Simulation summary

Formula & System & Theory & Remark & ⁷¹Ga QCC (C_Q) [MHz] & Quadrupolar asymmetry parameter η$_Q$ \\
\hline
amorphous Ga-Zn oxide (Ga:Zn = 5:1) & Ga atom (bonded to 4 O; 3.43 Å from the defect) at an O vacancy holding one H (charge +1; as H on metal; the missing O was bonded to 3 Ga; nearest metals Ga at 1.8 Å, Ga at 2.2 Å, Ga at 2.4 Å, Ga at 3.3 Å and Ga at 3.5 Å) & r²SCAN & such values missed their lab check; a learned potential made the glass & 20.9 & 0.23 \\
amorphous Ga$_2$O$_3$ (a-Ga$_2$O$_3$) & Ga atom (bonded to 5 O; 3.87 Å from the defect) at an O vacancy holding one H (charge -1; as H on metal; the missing O was bonded to 3 Ga; nearest metals Ga at 1.8 Å, Ga at 1.9 Å, Ga at 2.4 Å, Ga at 3.3 Å and Ga at 3.6 Å) & r²SCAN & such values missed their lab check; a learned potential made the glass; metals trap two of the electrons, and in HSE06 such forms are almost never as stable as charge +1; the sign means little, as η is near 1 & -16.3 & 0.95 \\